Calculated properties

W$_3$MoS$_2$Se$_6$ (#156), substitutional antimony impurity at the selenium site (SbSe) (site 6 of 6), 16.7% Sb-doped
functional: LDA
calculated energy gap between occupied and unoccupied states: 0.000 eV

Ge$_3$F$_8$ (#14), substitutional phosphorus impurity at the germanium site (PGe) (6-fold site), 16.7% P-doped
functional: rev-vdW-DF2
calculated energy gap between occupied and unoccupied states: 0.000 eV